With r2SCAN+rVV10, we obtain for lone rhenium atom on a free-standing one-layer h-BN membrane with a 21.8° pentagon/heptagon tilt grain boundary of the N-N bonded type (where it lands from below) a Bader partial charge of rhenium of 0.27 e, a Hirshfeld magnetic moment of Re of 4.74 Bohr magnetons, a total spin moment of the cell of 5 Bohr magnetons and a shortest rhenium–boron distance of 2.25 angstrom.